First-principles data

1. freestanding (001)-oriented monoclinic Hf<sub>0.5</sub>Zr<sub>0.5</sub>O<sub>2</sub> (P21/c) thin film with a thickness of 6 cation layers, Hf and Zr on alternating planes, 2×1 lateral cell, bare faces, 1 Ba_Hf + 1 V_O in each 53 Å² cell, dopants in the outermost cation plane of the face that had the lower vacuum level prior to doping: r²SCAN+rVV10 (remark: this method missed its lab check; includes a lasting rearrangement of the host) segregation energy from the film's middle (negative if favorable) -3.324 eV per Ba